Simulation summary

Al₂ScN₃ (P3m1, trigonal), +2% uniaxial strain parallel to [0001]; MACE-MPA-0 (machine-learned potential); strain-induced change in total energy 3.593 meV atom⁻¹; uniaxial stress (+ tensile, − compressive) 4.818 GPa